TiVGe2Si2 in C2 by optB88-vdW -> volume 14.9 Å³/atom
ferruccite (sodium fluoroborate) in Cmcm, orthorhombic, -1% equibiaxial strain in (001) by GGA-PBE -> static dielectric constant 4.5
AsGa3N4 in P3m1 by GGA-PBE -> volume 13.1 Å³/atom
2H-zinc sulphide by r²SCAN (remark: doubtful: it includes the strain energy of another functional's geometry) -> energy relative to the P3m1 structure 1.71 meV/atom